{"formula": "Si (silicon)", "sg": "#227", "case": "Co_i at the interstitial-type Frank partial, Burgers vector 1/3⟨111⟩, line along ⟨110⟩, fault plane (111), core structure: 5/7 ring, with every atom fourfold, one defect per 15.4 Å of line", "xc": "r2SCAN meta-GGA", "remark": "not checked against measurements", "ε(+1/0) − E_VBM in the bulk [eV]": 0.55}